DFT results

Within DD-PBE0 on HSE06 geometries, an Ag substitutional on Al ($\mathrm{Ag_{Al}}$) in w-aluminium nitride (charge -1, spin 1/2, about C3v symmetry, nucleus: N with 4 Al at 1.88 to 1.91 Å, 2.9 Å from the atom with the most spin, mean of 3 alike) is found to have an isotropic ¹⁴N hfcc of 2.45 MHz, a ¹⁴N anisotropic hyperfine constant b (A∥ = a + 2b) of 1.07 MHz, a ¹⁴N NQCC of 0.09 MHz and an atomic spin population (Voronoi partitioning) of 0.018 electrons.
The reaction O-AlH2(NEtMe2)* + NH3 → O-AlH(NH2)(NEtMe2)* + H2 (co-reactant's ligand exchange; following O-H* + AlH3(NEtMe2) → O-AlH2(NEtMe2)* + H2; the grafted Al is bonded to one O of the surface) on (101) face of α-cristobalite (SiO$_2$) bearing 4.9 single silanols (≡Si–OH) per square nanometre (1.63 nm² surface cell) was studied in RPBE//r²SCAN+rVV10 (remark: not checked against measurements), where its adsorption energy E$_{ads}$ of the reactant (negative = exothermic) equals -0.24 eV, its reaction energy from separated reactants to separated products equals -0.60 eV, its overall reaction energy at the most favourable site found (isolated reactants → isolated products) equals -0.62 eV, its ΔE (separated reactants → adsorbed products, before desorption) equals -0.58 eV and its desorption energy of the gaseous byproduct equals -0.02 eV.
A Zn atom (bonded to 4 O and 1 H; to 5 O without the defect; 1.67 Å from the defect) at an O vacancy holding one H (charge -1; as H on metal; the missing O was bonded to 1 Ga and 3 Zn; nearest metals Zn at 1.7 Å, Ga at 2.1 Å, Zn at 2.5 Å, Zn at 2.8 Å and In at 2.8 Å) in a-In–Ga–Zn–O with cation ratio In:Ga:Zn = 2:1:2 was studied in LAK on r²SCAN geometries (remark: such values missed their lab check; a learned potential made the glass; it may ionize in a larger cell; metals trap two of the electrons, and in HSE06 such forms are almost never as stable as charge +1), where its electric quadrupole interaction constant C_Q(⁶⁷Zn) equals 24.9 MHz.
the gas-phase oxidative addition Pt(CH3)2(CO)2 + GeH4 → PtH(GeH3)(CH3)2(CO)2 was studied in ωB97X-D3(BJ), where its Pt Hirshfeld charge (first reactant) equals 0.27 e, its length of the reacting Ge–H bond in the second reactant equals 1.53 Å, its Mayer bond order of the second reactant's reacting germanium–hydrogen bond equals 0.96 and its Hirshfeld atomic charge q(Ge) in the second reactant equals 0.24 e.
Within optB88-vdW//rev-vdW-DF2, the reaction Ru(acac)2(CO)2* + O* → Ru(acac)(CO)2* + CH3C(O)2CHC(CH3)O* on Ru(10-11) (acac: acetylacetonate) (remark: this method puts whole depositions too far uphill) is found to have a reaction energy E$_{rxn}$, non-interacting separate adsorbates of -0.30 eV.
Within ωB97M-V/SMD//B3LYP-D4, HF$_2$⁻/NH$_4$⁺ etching of the Si-H bond of SiF$_3$-H in water (with 3 extra water molecules treated explicitly, 1 mol L⁻¹ preassembled etchant, via an associative pathway) (remark: this method missed its lab check) is found to have a Gibbs free energy of the reactant complex relative to the separated reactants at 25 °C of 30.6 kJ/mol, a Gibbs energy change from the separated reactants to the first intermediate (adduct) at 25 °C of 13.3 kJ/mol, a relative free energy of TS2 at 25 °C (Si-F bond formation, separated reactants taken as zero) of 19.8 kJ/mol, a ΔG(IM2) relative to isolated reactants (adduct, T = 25 °C) of -5.1 kJ/mol, a relative free energy ΔG of the adduct INT3 at 25 °C with the separated reactants as reference of -21.5 kJ/mol and a Gibbs energy of the fourth transition state relative to the separated reactants, Si-F forms and H transfer, 25 °C of 1.5 kJ/mol.
Within r²SCAN ΔSCF on r²SCAN+rVV10 geometries, a surface O atom (bonded to 2 Al, and to Sb of the adsorbate; accepting an H bond from O; level with the adsorbate-free surface's top heavy atom) beside the adsorbed product of the step O-H* + SbCl3 → O-SbCl2* + HCl on hydroxylated α-Al$_2$O$_3$(0001) (15.3 bridging OH/nm²) (θ = 0.73 nm⁻²) (remark: its lab check passed, but had no case like this; the product may have lower forms) is found to have an initial-state O 1s chemical shift referenced to the substrate signal of 0.53 eV.
Within r²SCAN with semicore states, a Ga atom (bonded to 4 O at 1.83 to 1.85 Å) (the higher in coupling of 2 such) in a-In–Ga–Zn–O with cation ratio In:Ga:Zn = 1:3:2 (quenched, defect-free, sample ID 8) (remark: such values missed their lab check; a learned potential made the glass) is found to have a ⁷¹Ga quadrupole coupling C_Q (eQV_zz/h) of 23.2 MHz.
Within LAK on r²SCAN geometries, an In atom (bonded to 5 O at 2.03 to 2.33 Å) in a-In–Ga–Zn–O with cation ratio In:Ga:Zn = 5:1:3 (quenched, defect-free, sample ID 5) (remark: such values missed their lab check, which had only other elements; a learned potential made the glass) is found to have a C_Q (e²qQ/h) of ¹¹⁵In of 244 MHz.
An added F atom (bonded to 2 Hf at 2.06 to 2.26 Å with an angle of 119°; 2.7 Å into the amorphous HfO2 from the interface) at an O vacancy with added 2 F (charge +2; 0.9 Å into the amorphous HfO2 from the interface) in a stack of a-HfO$_2$-coated a-InGaZnO$_4$ was studied in HSE06 ΔSCF (remark: atoms' shifts narrowly missed their lab check; one small model of the interface; includes a wider rearrangement of the stack; atoms move off their sites), where its core-level F 1s binding energy (on a scale that puts the mean O 1s line of the amorphous HfO2 at 531 eV, calibrated to one measured line of each element) equals 686.17 eV.
A Zn atom (bonded to 6 O at 2.05 to 2.25 Å) in amorphous InZnO_x (In/Zn = 1/1) (quenched, defect-free, sample ID 6) was studied in LAK on r²SCAN geometries (remark: such values missed their lab check; a learned potential made the glass), where its electric quadrupole interaction constant C_Q(⁶⁷Zn) equals -7.6 MHz.
S on O's site next to W on Hf's site in monoclinic HfO2 [P21/c] (charge 0, spin 1, on the O site with 3 Hf at a mean 2.08 Å, about C1 symmetry, nucleus: W with 6 O at 2.07 to 2.18 Å and 1 S at 2.28 Å, part of the defect and with the most spin) was studied in PBEsol on HSE06 geometries, where its atomic spin population (Voronoi partitioning) equals 1.329 electrons.
The W interstitial ($\mathrm{W_{i}}$) in Al$_3$GaP$_4$ [P-43m, no. 215] (atomically ordered alloy, growth limit most favourable to defect formation, tungsten chemical potential of 0 eV measured from the element) was studied in r²SCAN with HSE06 band edges (remark: a lower state may be missing; an unsure finite-size correction; not checked against measurements), where its defect formation energy ΔH$_D$,q (q = +3, E$_F$ = E$_V$) equals 2.19 eV.
Hf on In's site next to a vacancy of Ga in InGaZnO4 [P2/m] (with its cations ordered, on the In site with 6 O neighbours at a mean 2.19 Å, net spin 2 μB at charge 0 and 1 μB at charge -1) was studied in HISS + one-dimensional multiphonon theory with HSE06 coupling (remark: one charge is never the lowest (negative U); from an extrapolated curve; near or past the s-wave limit, so it only shows fast capture; depends on where the coupling is taken; such values missed their lab check badly, and real capture can be far faster), where its direct nonradiative multiphonon hole capture cross section at T = 300 K, initial charge state -1 equals 5.2e-14 cm².
An O atom (bonded to 2 In and 2 Zn; 3.83 Å from the defect) at interstitial H (charge +1; as a hydroxyl; nearest metals In at 2.4 Å, Zn at 2.5 Å, Zn at 2.6 Å, In at 2.6 Å and In at 2.6 Å) in a-In–Ga–Zn–O with cation ratio In:Ga:Zn = 3:1:1 was studied in LAK on r²SCAN geometries (remark: such values missed their lab check; a learned potential made the glass), where its ¹⁷O quadrupolar coupling constant C_Q equals 2.22 MHz.
An O atom (of a hydroxyl; neighbours Zn at 2.12 Å (which has 4 O), In at 2.21 Å (6 O), In at 2.27 Å (4 O); H at 0.969 Å; 0.97 Å from the defect) at an O vacancy holding two H (charge +2; as one H on metal and a hydroxyl; the missing O was bonded to 1 In and 3 Zn; nearest metals In at 1.9 Å, Zn at 2.2 Å, Zn at 2.2 Å, Zn at 2.3 Å and In at 3.3 Å) in amorphous InZnO_x (In/Zn = 1/3) was studied in HSE06 on r²SCAN geometries (remark: such values missed their lab check; a learned potential made the glass), where its ¹⁷O quadrupolar coupling constant C_Q equals -6.29 MHz and its quadrupole asymmetry parameter η equals 0.11.
N absorbed interstitially beneath the Si-terminated (10-11) surface of hexagonal MoSi$_2$ (adsorbate density 9.8 N nm⁻² (7/cell), lowest-energy position of the weakest-bound atom for depths from 2.15 to 4.3 Å, remaining adsorbates on the surface) was studied in rev-vdW-DF2 (remark: the layer reconstructs the surface, and other reconstructions may be lower; a whole plane shifted sideways, so it may depend on the slab's size), where its height h of N above the top atoms of the bare surface equals -2.34 Å, its d$_{min}$(N–Si) equals 1.77 Å, its d$_{min}$(N–Mo) equals 2.01 Å, its distance d_N–N to the nearest neighbouring N of the overlayer equals 3.27 Å and its partial charge on N from Bader analysis equals -1.90 e.
Within r²SCAN, GaAlAs2 (P-4m2) with Zn on 6.25% of the Ga sites (6.8×10²⁰ cm⁻³) (ordered alloy, periodic array of neutral dopants, at the undoped r2SCAN lattice, no spin-orbit coupling) (remark: not checked against measurements) is found to have a folding-corrected band slope dE/dk at the Fermi surface relative to the undoped band's of 0.98, a spectral weight retained by the unfolded band at E$_F$ of 95 %, a Zn character of the band at the Fermi surface of 2.5 % and a pre-doping band weight on the replaced atom at E$_F$ of 0.9 %.
The etch reaction SnO2(s) + 4 iPrOH(g) → Sn(OiPr)4(g) + 2 H2O(g) of bulk crystalline SnO$_2$ [P42/mnm] was studied in r²SCAN+rVV10, where its overall reaction energy per atom removed equals 1.88 eV.
Within PW6B95-D3(BJ)//ωB97X-D3(BJ), the protolysis VOCl$_3$ + (CH$_3$)$_3$CNH$_2$ → VO((CH$_3$)$_3$CNH)Cl$_2$ + HCl (gas phase) (remark: the same calculation in ωB97M-V missed its lab check on activation energies) is found to have an enthalpic barrier at 298 K from infinitely separated reactants along the singlet reaction path of 42.9 kJ/mol.
Within PBEsol on HSE06 geometries, an Au substitutional on Ti ($\mathrm{Au_{Ti}}$) in tetragonal strontium titanium oxide (charge -2, spin 1/2, about C1 symmetry, nucleus: Ti with 6 O at 1.81 to 2.03 Å, 3.92 Å from the atom with the most spin) (remark: hardly checked against measurements for such a metal; this charge is never the stable one; some of the distortion may be the host's own) is found to have an A$_{iso}$(⁴⁷Ti) of -7.98 MHz and an axial component of the ⁴⁷Ti hyperfine tensor, (A∥ − a$_{iso}$)/2 of -1.40 MHz.
Within r²SCAN, migration of the Re interstitial in tantalum mononitride [P-62m, no. 189] (remark: not checked against measurements; may not be converged with the cell's size) is found to have a highest saddle-point energy along the Re diffusion path relative to bulk Re of 11.89 eV.
Within HSE, oxygen vacancy with incorporated sulfur near the interface between amorphous Al$_2$O$_3$ and the amorphous InGaZnO$_4$ beneath it (depth in a-Al$_2$O$_3$ = 5.1 Å, relative to interface 1) (remark: one site in one model; a metastable level; the passivant doesn't stay bonded at the defect; the defect moves or rebonds away from this site; an unsure charge correction; this method missed its lab check) is found to have a trap energy E$_T$ − E$_V$ for the +6/+5 transition, with respect to the a-InGaZnO$_4$ valence band of 2.39 eV.
Within harmonic transition-state theory on RPBE//rev-vdW-DF2, the reaction CH3CHCH2* → CH2CHCH2* + H* on Si-terminated IrSi(011) (axes b < a < c) precovered with 5.1 Cl per nm² (1.57 nm² cell) (remark: the layer rearranges into a higher form than its reference, and a lower one may exist) is found to have a log10 k$_b$ (s⁻¹ per site, unit coverages) at 300 °C of 10.2.